DFT results

Ba2CoGe2O7 in P-421m by HSE06 (on a learned potential's structures, which DFT didn't relax again where its forces were small, with any size correction from that potential's own relaxations, and in HSE06's lattice) → HSE06 migration barrier of interstitial Cu along the lowest-energy path 0.748 eV
SmBN2 in R-3c, no. 167 by r2SCAN → B_0 165 GPa
HfNb5C6 in C2/m, no. 12 by r2SCAN → density 8.66 g/cc, energy relative to the most stable decomposition products 4 meV atom⁻¹, cohesive energy (E_coh) 7.74 eV per atom, density of states at the Fermi level 0.33 per eV per atom
ScZn2Ge2 in P-3m1, no. 164 by r2SCAN → G 24 GPa, elastic modulus 67 GPa
Hg4BeSe5 in I-4, start: HSE06 by GW (G0W0@HSE06) → calculated E_gap 0.84 eV
Ba8Ti3Nb4O24 in P-3m1, no. 164, carriers: electrons by HSE06 (remark: or more) → HSE06 conduction-band effective mass in the heavy-mass direction neglecting spin–orbit interaction 50 mₑ
Fe14InSi in P4/mmm, no. 123 by r2SCAN → density 7.71 g/cc, energy relative to the most stable decomposition products 130 meV atom⁻¹, cohesive energy (E_coh) 4.46 eV per atom, density of states at the Fermi level 0.58 per eV per atom
alpha-quartz SiO2, Cr at the Si position by r2SCAN, against HSE06's band edges → donor CTL below the CB minimum 5.67 eV, acceptor ionization energy ΔE_A from the valence band edge 5.07 eV, deepest defect level measured from the nearest band edge 2.71 eV, defect emission peak energy 3.63 eV, classical carrier capture barrier ΔE_b 2.29 eV
Co3Pt in Pm-3m, no. 221, (211) slab by r2SCAN → surface energy per unit area 2.34 J m-2
Ra3Er2O5Br2 in I4/mmm by r2SCAN → volume per atom 21.8 Å³/atom
CuZn2GaS4 in Cm, no. 8, (001) slab by r2SCAN → surface energy per unit area 0.54 J m-2
Sr2CuAl7 in P4mm, no. 99 by r2SCAN → volume per atom 21.1 Å³/atom
Bi2Sn2Se5 in P-3m1, neutral Se vacancy by r2SCAN+rVV10 → change in total cell magnetization due to one vacancy 0.00 μB
Mg15OsSi16O48 in Cm by r2SCAN → G 107 GPa, elastic modulus 276 GPa
Sc3MoN4 in I-43m, no. 217 by r2SCAN → density 5.47 g/cc, energy relative to the most stable decomposition products -35 meV atom⁻¹, cohesive energy (E_coh) 6.41 eV per atom
ScIrAl5 in P4/mmm, no. 123, (101) slab by r2SCAN → surface energy per unit area 1.61 J m-2
LaMg6Ag4 in P-6m2, (21-31) surface by r2SCAN → surface energy per unit area 0.95 J m-2
InGaSeS in P-3m1 by r2SCAN+rVV10 → exfoliation energy normalised by in-plane area 15.4 meV/Å², exfoliation energy without dispersion correction 3 meV/Å²
Ca2Hg7 in P-3m1, (0001) surface by r2SCAN (remark: on (0001), C next to Hg, O to Ca) → r2SCAN E_act for surface dissociation of CO2 (gas-phase initial state) 1.778 eV, DFT-r2SCAN reaction barrier for CO2 dissociation from the adsorbed molecular precursor 1.86 eV, r2SCAN transition-state energy for CO2 dissociation 1.78 eV
Bi3SbSe6 in P2_1/m, no. 11 by r2SCAN+rVV10 → volume per atom 29.2 Å³/atom
ThIrSi3 in I4mm, no. 107, (110) slab by r2SCAN → surface energy per unit area 1.46 J m-2
TiGeSi in Cmcm, compare: mixture by RPBE against the same mixture relaxed again → RPBE reaction energy for formation from the competing phases 49 meV atom⁻¹
V2SiO4 in Pnma, no. 62 by r2SCAN (remark: the magnetic order is undecided) → maximum magnetic moment on an individual atom 2.24 μB, magnetization 0.00 T, E(lowest non-FM order) − E(FM) -92 meV per magnetic atom
Hf2S in C2/m, no. 12 by r2SCAN → density 10.48 g/cc, energy relative to the most stable decomposition products 209 meV atom⁻¹, cohesive energy (E_coh) 6.19 eV per atom, density of states at the Fermi level 0.41 per eV per atom [lab value: Hf2S (P63/mmc): density = 11 g/cm³ (x-ray)]